Task: estimate the r2SCAN meta-GGA result for an In atom (bonded to 5 O; 3.51 Å from the defect) at interstitial H (charge +1; as a hydroxyl; nearest metals Zn at 2.5 Å, In at 2.6 Å, In at 2.6 Å, In at 3.0 Å and Zn at 3.2 Å) in a-In-Zn-O (cation ratio In:Zn = 5:1) (remark: such values missed their lab check, which had only other elements; a learned potential made the glass).
Answer: C_Q(¹¹⁵In) 117 MHz and quadrupolar asymmetry 0.53

Task: estimate the LAK on r2SCAN geometries result for an In atom (bonded to 5 O at 2.09 to 2.24 Å) in amorphous In-Ga oxide (In:Ga = 1:2) (defect-free, quenched sample 5) (remark: such values missed their lab check, which had only other elements; a learned potential made the glass).
Answer: C_Q(¹¹⁵In) 321 MHz

Task: estimate the LAK on r2SCAN geometries result for an In atom (bonded to 5 O at 2.08 to 2.27 Å) in amorphous phase of In-Ga-Zn-O with 4:1:1 cation stoichiometry (defect-free, quenched sample 5) (remark: such values missed their lab check, which had only other elements; a learned potential made the glass).
Answer: C_Q(¹¹⁵In) -234 MHz

Task: estimate the r2SCAN with semicore states result for an In atom (bonded to 6 O at 2.05 to 2.38 Å) in amorphous In-Zn oxide (In:Zn = 2:1) (defect-free, quenched sample 3) (remark: such values missed their lab check, which had only other elements; a learned potential made the glass).
Answer: C_Q(¹¹⁵In) 208 MHz